{"formula": "InGaZnO4 in a low-density amorphous state at 4.75 g/cm³", "case": "O atom (bonded to 2 In and 1 Ga; 3.90 Å from the defect) at an O vacancy (charge +2; the missing O was bonded to 2 In and 1 Zn; nearest metals In at 2.2 Å, Zn at 2.3 Å, In at 2.4 Å, Ga at 3.2 Å and In at 3.5 Å)", "xc": "r2SCAN meta-GGA", "remark": "such values missed their lab check; a learned potential made the glass; includes a lasting rearrangement of the glass", "C_Q(¹⁷O) [MHz]": 5.12, "electric-field-gradient (EFG) asymmetry η": 0.70}
{"formula": "amorphous Ga-Zn mixed oxide with a molar Ga-to-Zn ratio of 5:1", "case": "O atom (bonded to 3 Ga; 3.55 Å from the defect) at interstitial H (charge +1; as a hydroxyl; nearest metals Ga at 2.4 Å, Zn at 2.4 Å, Ga at 2.6 Å, Ga at 3.1 Å and Ga at 3.2 Å)", "xc": "HSE06 on r2SCAN geometries", "remark": "such values missed their lab check; a learned potential made the glass", "C_Q(¹⁷O) [MHz]": 6.09}
{"formula": "amorphous multicomponent oxide with In, Ga and Zn cations in a mole ratio of 10:1:1", "case": "O atom (bonded to 4 In at 2.10 to 2.20 Å), defect-free, melt-quenched sample 1", "xc": "HSE06 on r2SCAN geometries", "remark": "such values missed their lab check; a learned potential made the glass", "C_Q(¹⁷O) [MHz]": 2.58}
{"formula": "amorphous multicomponent oxide with In, Ga and Zn cations in a mole ratio of 3:1:1", "case": "O atom (bonded to 3 In at 2.07 to 2.12 Å), defect-free, melt-quenched sample 2", "xc": "r2SCAN meta-GGA", "remark": "such values missed their lab check; a learned potential made the glass", "C_Q(¹⁷O) [MHz]": 6.09, "electric-field-gradient (EFG) asymmetry η": 0.27}
{"formula": "amorphous Ga2O3", "case": "O atom (bonded to 3 Ga; 2.82 Å from the defect) at an O vacancy (charge +2; the missing O was bonded to 3 Ga; nearest metals Ga at 2.3 Å, Ga at 2.4 Å, Ga at 2.7 Å, Ga at 3.0 Å and Ga at 3.3 Å)", "xc": "LAK on r2SCAN geometries", "remark": "such values missed their lab check; a learned potential made the glass", "C_Q(¹⁷O) [MHz]": 5.01}
{"formula": "amorphous In-Ga-Zn oxide (In:Ga:Zn = 2:1:1)", "case": "O atom (bonded to 2 In and 2 Zn; 2.93 Å from the defect) at interstitial H (charge -1; as H on metal; nearest metals Zn at 1.6 Å, In at 2.0 Å, In at 2.4 Å, Zn at 2.8 Å and Ga at 3.7 Å)", "xc": "r2SCAN meta-GGA", "remark": "such values missed their lab check; a learned potential made the glass; usually not the lowest form at this charge; includes a lasting rearrangement of the glass", "C_Q(¹⁷O) [MHz]": -1.57, "electric-field-gradient (EFG) asymmetry η": 0.63}
{"formula": "amorphous multicomponent oxide with In, Ga and Zn cations in a mole ratio of 1:1:2", "case": "O atom (bonded to 2 In, 1 Ga and 1 Zn; 2.74 Å from the defect) at interstitial H (charge +1; as a hydroxyl; nearest metals In at 2.5 Å, Zn at 2.5 Å, Zn at 2.5 Å, Ga at 2.9 Å and In at 3.2 Å)", "xc": "HSE06 on r2SCAN geometries", "remark": "such values missed their lab check; a learned potential made the glass", "C_Q(¹⁷O) [MHz]": -3.72}
{"formula": "amorphous multicomponent oxide with In, Ga and Zn cations in a mole ratio of 2:1:2", "case": "O atom (bonded to 2 Ga and 1 Zn; 3.11 Å from the defect) at an O vacancy (charge 0; the missing O was bonded to 1 In, 1 Ga and 1 Zn; nearest metals Zn at 1.7 Å, In at 1.8 Å, Ga at 2.4 Å, Zn at 2.9 Å and In at 3.2 Å)", "xc": "HSE06 on r2SCAN geometries", "remark": "such values missed their lab check; a learned potential made the glass", "C_Q(¹⁷O) [MHz]": -5.24}
{"formula": "amorphous In-Zn oxide (In:Zn = 1:2)", "case": "O atom (bonded to 3 In and 1 Zn; 2.37 Å from the defect) at an O vacancy holding two H (charge 0; as two H on metals; the missing O was bonded to 4 In; nearest metals In at 2.3 Å, In at 2.6 Å, In at 2.6 Å, In at 2.8 Å and Zn at 3.0 Å)", "xc": "HSE06 on r2SCAN geometries", "remark": "such values missed their lab check; a learned potential made the glass", "C_Q(¹⁷O) [MHz]": 3.21}